DFT results

## HfTaSe2Te2 (P2/m, No. 10), two-dimensional (2D) nanosheet, N = 3 layers
r2SCAN+D3(BJ) results
cleavage energy Ecl: 0.4 J/m^2

## ZrW2O8 (P-3m1, No. 164), two-dimensional (2D) nanosheet, 1 ML
r2SCAN+D3(BJ) results
cleavage energy Ecl: 0.5 J/m^2

## InSbGeTe4 (R3m), sheet, 1 layer
r2SCAN+rVV10 results
cleavage energy Ecl: 0.3 J/m^2

## TiSn4S5Se5 (Cm, No. 8), two-dimensional (2D) nanosheet, 1 ML
r2SCAN+rVV10 results
cleavage energy Ecl: 0.3 J/m^2

## Hf2ZrS4Te2 (C2/m), sheet, 2 layers
rVV10 results
cleavage energy Ecl: 0.4 J/m^2

## HgPF6Br (P1, No. 1), two-dimensional (2D) nanosheet, N = 2 layers
r2SCAN+D3(BJ) results
cleavage energy Ecl: 0.6 J/m^2

## NbMoS4 (Pmmn, No. 59), two-dimensional (2D) nanosheet, N = 2 layers
r2SCAN+D3(BJ) results
cleavage energy Ecl: 0.5 J/m^2

## YHSe2 (P21/m, No. 11), two-dimensional (2D) nanosheet, 1 ML
HSE06+D3 results
cleavage energy Ecl: 0.2 J/m^2

## WMoS3Se (P2/m, No. 10), two-dimensional (2D) nanosheet, 1 ML
r2SCAN+D3(BJ) results
cleavage energy Ecl: 0.5 J/m^2

## NaH2I (P21/m), sheet, 2 layers
PET-MAD-S 1.6+D3(BJ) (machine-learned potential) results
remark: doubtful
cleavage energy Ecl: 0.1 J/m^2

## InSbSeTe2 (R-3m), sheet, 2 layers
SevenNet-l3i5+D3(BJ) (machine-learned potential) results
cleavage energy Ecl: 0.4 J/m^2

## Hf4SSe6Te (Cm, No. 8), two-dimensional (2D) nanosheet, 1 ML
r2SCAN+D3(BJ) results
cleavage energy Ecl: 0.3 J/m^2

## IrSnSe4 (C2/m, No. 12), two-dimensional (2D) nanosheet, 1 ML
r2SCAN+D3(BJ)-ATM results
cleavage energy Ecl: 0.4 J/m^2

## CuBi (Pmma, No. 51), two-dimensional (2D) nanosheet, 1 ML
LDA results
cleavage energy Ecl: 0.3 J/m^2

## SnPtS2Se2 (C2/m, No. 12), two-dimensional (2D) nanosheet, 1 ML
PET-OMat-S+D3(BJ) (machine-learned potential) results
cleavage energy Ecl: 0.4 J/m^2

## SbSeCl (P63mc, No. 186), two-dimensional (2D) nanosheet, N = 3 layers
PET-MAD-S 1.6+D3(BJ) (machine-learned potential) results
cleavage energy Ecl: 0.3 J/m^2

## LaAt3 (Cmcm, No. 63), two-dimensional (2D) nanosheet, N = 2 layers
LDA results
cleavage energy Ecl: 0.1 J/m^2

## Pd3V2S8 (P-3m1, No. 164), two-dimensional (2D) nanosheet, N = 2 layers
rVV10 results
cleavage energy Ecl: 0.5 J/m^2

## CdAt2 (R-3m, No. 166), two-dimensional (2D) nanosheet, N = 2 layers
LDA results
cleavage energy Ecl: 0.1 J/m^2

## MgS2C2O6F6 (R-3, No. 148), two-dimensional (2D) nanosheet, N = 2 layers
SevenNet-l3i5+D3(BJ) (machine-learned potential) results
cleavage energy Ecl: 0.1 J/m^2

## Hf2ZrS4Se2 (C2), sheet, 3 layers
PET-MAD-S 1.6+D3(BJ) (machine-learned potential) results
cleavage energy Ecl: 0.3 J/m^2

## Bi2Sb4SeTe8 (Cm, No. 8), two-dimensional (2D) nanosheet, N = 2 layers
r2SCAN+D3(BJ) results
cleavage energy Ecl: 0.3 J/m^2

## Ga6Te5Se (Cm, No. 8), two-dimensional (2D) nanosheet, 1 ML
r2SCAN+D4 results
cleavage energy Ecl: 0.2 J/m^2

## H2CoO2 (P-3m1), sheet, 4 layers
r2SCAN+rVV10 results
cleavage energy Ecl: 0.7 J/m^2